First-principles data

rev-vdW-DF2 predicts that PH3(ads) → PH2(ads) + H(ads) on tetragonal MoSi2(110) (Mo/Si termination) has a P-H bond length in the transition state (breaking bond) of 1.63 angstrom, a ν_imag of the transition state (magnitude, slab frozen) of 66 1/cm, a Bader charge on the adsorbate in the transition state (net) of -0.21 e and a ZPVE correction to the forward barrier height of -0.08 eV.
rev-vdW-DF2 predicts that H atom transfer from adsorbed PH3 to the Al-terminated Ni2Al3(10-11) surface, leaving PH2* has a P-H bond length in the transition state (breaking bond) of 1.55 angstrom, a ν_imag of the transition state (magnitude, slab frozen) of 744 1/cm, a Bader charge on the adsorbate in the transition state (net) of -0.60 e and a ZPVE correction to the forward barrier height of -0.09 eV.